Calculated properties

crystal	space group	system	method	remark	result
amorphous indium gallium zinc oxide with an atomic ratio of In:Ga:Zn = 4:1:1	-	Ga atom (bonded to 5 O; 3.94 Å from the defect) at an O vacancy holding two H (charge +2; as one H on metal and a hydroxyl; the missing O was bonded to 2 In, 1 Ga and 1 Zn; nearest metals In at 1.6 Å, Ga at 2.4 Å, In at 2.5 Å, Zn at 2.8 Å and In at 3.7 Å)	LAK on r²SCAN geometries	such values missed their lab check; a learned potential made the glass	quadrupole coupling C_Q of ⁷¹Ga 12.6 MHz
gas-phase dissociation GaCl3(thf)⁻ (in loosely held pieces) → GaCl2(thf)⁻ (as loosely held pieces) + Cl	-	thf: tetrahydrofuran	ωB97M-V//ωB97X-D3(BJ)	not checked against measurements	dissociation energy at 0 K 2.90 eV
GeS2 glass	-	reaction Ge-S + H2O → Ge-OH + H-S of one molecule with one Ge-S bond, at one 2.15 Å bond picked for a low transition state, with the attacked Ge bonded to 3 S, and the leaving S to 2 Ge at an angle of 105° to the bond	r²SCAN+rVV10	a learned potential made the glass	zero-point correction to the energy of the molecule beside the bond before it reacts (relative to the free gas and the empty glass) 0.06 eV
antiperovskite Ni3InN	-	r2SCAN structure	r²SCAN + spin-orbit coupling	-	ballistic conductance per area (across the (001) plane) 0.344 ×10¹⁵ S/m²; ballistic conductance per area (across the (110) plane) 0.357 ×10¹⁵ S/m²; ballistic conductance per area (across the (111) plane) 0.369 ×10¹⁵ S/m²
HfCl4 adsorbed on amorphous HfO2 with 6.7 OH per nm²	-	coverage 0.84 per nm², intact	ωB97M-V//r²SCAN+rVV10	not checked against measurements; one small patch, and a learned potential made the glass	adsorption energy (negative if bound) -3.01 eV
amorphous InGaZnO4	-	O atom (bonded to 4 Zn; 3.91 Å from the defect) at interstitial H (charge -1; as a hydroxyl; nearest metals Ga at 2.4 Å, Zn at 2.6 Å, In at 2.8 Å, Ga at 3.1 Å and Zn at 3.3 Å)	HSE06 on r²SCAN geometries	such values missed their lab check; a learned potential made the glass; metals trap two of the electrons, and in HSE06 such forms are almost never as stable as charge +1; includes a lasting rearrangement of the glass	quadrupole coupling C_Q of ¹⁷O -1.79 MHz
bare W(110)	-	reaction IMe → C5H7N2* + H* (by C-H scission; IMe = 1,3-dimethylimidazol-2-ylidene), 1.13 nm² cell	rev-vdW-DF2//r²SCAN+rVV10	not checked against measurements	reaction energy (from the separated reactants to the adsorbed products, with the surface annealed) -3.88 eV
gas-phase reaction Al(CH2CHCH2)(N(CH3)2)2 → Al(N(CH3)2) + CH3N(CH3)CH2CHCH2	-	-	CCSD(T)//PBE0-D3(BJ)	not checked against measurements	reaction enthalpy at 298 K 209.5 kJ/mol
OH-terminated MgO(111) (initial bridging hydroxyl density 13.1 nm⁻²) with 6.6 OH/nm² exchanged for Cl	-	0.92 nm² cell	r²SCAN+rVV10	from a provisional projection	mean ICOHP of the intact back bonds to O before the modification (surface Mg bonded to 1 Cl of the added atoms) -1.42 eV; mean ICOHP of the intact back bonds to O after the modification (surface Mg bonded to 1 Cl of the added atoms) -1.42 eV
moly disilicide	I4/mmm	Si(Mo) center	PBEsol + defect scattering theory	not checked against measurements; only the initial slope, as a whole at.% may add far less; may not be converged with the cell's size	residual resistivity in the dilute limit (averaged over directions) 259 μΩ cm per at.%
Mo(110) surface with a 1/2 ML (2×1) oxygen overlayer in threefold sites	-	surface O atom (bonded to 3 Mo, and to Si of the adsorbate; 0.3 Å above the adsorbate-free surface's top heavy atom) beside reacted SiF4 (split into F3Si (on O) and F (on Mo)), coverage 0.89 per nm²	r²SCAN+rVV10	other products may be lower	shortest bond length O-Mo 2.13 Å; longest bond length O-Mo 2.29 Å; bond length O-Si (to the adsorbate) 1.63 Å
gas-phase reaction BMe2(NHiPr) → BMe2 + NHiPr	-	-	a collision-limit estimate on ωB97M(2)//PBE0-D3(BJ)	not checked against measurements	log10 of an upper bound on the high-pressure rate constant in s⁻¹ (200 °C) -40.7; log10 of an upper bound on the high-pressure rate constant in s⁻¹ (300 °C) -29.9; log10 of an upper bound on the high-pressure rate constant in s⁻¹ (400 °C) -22.4
film of SiO2 on (001) Si0.75Ge0.25 fully strained to Si	-	O vacancy with added F (charge -1; 3.8 Å into the amorphous SiO2 from the interface; nearest its centre are Si at 0.6 Å, O at 1.4 Å and O at 1.5 Å) in a stack	PBEsol on HSE06 geometries	atoms' shifts narrowly missed their lab check; one small model of the interface; the alloy is an ordered stand-in	initial-state Si 2p binding-energy shift caused by the defect (one atom 0.6 Å from the defect's centre) -0.04 eV; initial-state O 1s binding-energy shift caused by the defect (one atom 1.4 Å from the defect's centre) -0.19 eV; initial-state O 1s binding-energy shift caused by the defect (one atom 1.5 Å from the defect's centre) -0.24 eV; initial-state O 1s binding-energy shift caused by the defect (one atom 1.8 Å from the defect's centre) -0.15 eV; initial-state Si 2p binding-energy shift caused by the defect (one atom 2.8 Å from the defect's centre) -0.07 eV; initial-state Si 2p binding-energy shift caused by the defect (one atom 3.0 Å from the defect's centre) -0.42 eV
Al(CH3)2Cl adsorbed on Al-terminated RuAl(100)	-	-	r²SCAN+rVV10//rev-vdW-DF2	the same calculation in rev-vdW-DF2 missed its lab check	adsorption energy (negative if bound) -1.95 eV; formation energy (against Al(s), CH4(g), HCl(g) and H2(g)) -1.73 eV
gas-phase reaction SH2 → SH + H	-	-	a collision-limit estimate on CCSD(T)//PBE0-D3(BJ)	not checked against measurements	log10 of an upper bound on the high-pressure rate constant in s⁻¹ (200 °C) -25.6; log10 of an upper bound on the high-pressure rate constant in s⁻¹ (300 °C) -18.3; log10 of an upper bound on the high-pressure rate constant in s⁻¹ (400 °C) -13.1
low-cristobalite SiO2 (101) facet terminated by single silanols at 4.9/nm²	-	C atom (in a molecule with no bond to the surface; bonded to 2 H and 2 C) of intact adsorbed (2,4-dimethylpentadienyl)(ethylcyclopentadienyl)ruthenium, coverage 0.61 per nm²	HSE06 ΔSCF on r²SCAN+rVV10 geometries	not checked against measurements	core-level C 1s binding-energy shift (relative to C bonded to 2 H and 2 C in gaseous Ru(EtCp)(dmpd)) 0.05 eV
bare copper(111)	-	reaction [C4H4N]* + Hf(NMe2)4 → NMe2* + [C4H4N]Hf(NMe2)3* (Hf(NMe2)4 = tetrakis(dimethylamido)hafnium) at a full inhibitor layer of pyrrole (bound by pyrrole → C4H4N* + ½ H2; 4.0 per nm²), 1.48 nm² cell	r²SCAN+rVV10	not checked against measurements; a product has no bond to the surface, and might desorb	reaction energy (from the separated reactants to the adsorbed products) -0.27 eV
zirconium	P6_3/mmc	H–vacancy complex, vacancies in equilibrium, under 1 bar of H2, if no compound forms	r2SCAN meta-GGA	not checked against measurements	log10 of the solubility in H atoms per host atom (100 °C) -22.5; log10 of the solubility in H atoms per host atom (400 °C) -13.6; log10 of the solubility in H atoms per host atom (800 °C) -9.5
one Rh atom on free-standing pristine monolayer 1H-MoS2, at 2% biaxial tension	-	-	RPBE on r²SCAN+rVV10 geometries	not checked against measurements	barrier to pass through the sheet from where it lands 3.17 eV
adsorbate-free Ru(0001) paired with hydroxylated monoclinic-phase ZrO2(-111) bearing 4.5 bridging OH per square nanometre	-	initial uptake of tricarbonyl(trimethylenemethane)ruthenium after the inhibitor butylphosphonic acid (100 Pa; a full layer wherever it stays), precursor at 10 Pa	transition-state theory on optB88-vdW//r²SCAN+rVV10 (no better than guessing on published processes)	r2SCAN+rVV10 missed its lab check on sticking probabilities; first steps on ideal surfaces, not a film's selectivity; this approach missed its lab check on selectivity; uptake on Ru(0001) is rough; uptake on ZrO2 is rough	log10 of the uptake rate on Ru(0001) over that on ZrO2 (150 °C) -39.7; log10 of the uptake rate on Ru(0001) over that on ZrO2 (250 °C) -32.5
gas-phase reaction GaH3 + H2O → GaH2(OH) + H2	-	-	transition-state theory on ωB97M(2)//PBE0-D3(BJ)	not checked against measurements; the barrier from the reactants' complex may be much higher	log10 of the rate per molecule in s⁻¹ under 100 Pa of the co-reactant (200 °C) -1.8; log10 of the rate per molecule in s⁻¹ under 100 Pa of the co-reactant (300 °C) -0.9; log10 of the rate per molecule in s⁻¹ under 100 Pa of the co-reactant (400 °C) -0.2
gaseous PbOF	-	name: fluorooxolead	PBE0-D3(BJ)//ωB97X-D3(BJ)	not checked against measurements	vertical ionization energy 10.50 eV; vertical electron affinity 2.31 eV; adiabatic electron affinity 2.68 eV; anion vertical detachment energy 3.03 eV
gas-phase reaction Ru(acac)2(CO)2 → Ru(acac)2(CO) + CO	-	acac: acetylacetonate	RPBE//PBE0-D3(BJ)	the same calculation in ωB97M-V missed its lab check	reaction enthalpy at 298 K 154.3 kJ/mol
In-Zn-O in the amorphous phase (In:Zn at. ratio 1:5)	-	Zn atom (bonded to 4 O; 3.92 Å from the defect) at an O vacancy holding one H (charge +1; as H on metal; the missing O was bonded to 4 Zn; nearest metals Zn at 2.0 Å, Zn at 2.1 Å, Zn at 2.2 Å, Zn at 2.6 Å and Zn at 3.6 Å)	LAK on r²SCAN geometries	such values missed their lab check; a learned potential made the glass; includes a lasting rearrangement of the glass	quadrupole coupling C_Q of ⁶⁷Zn -20.4 MHz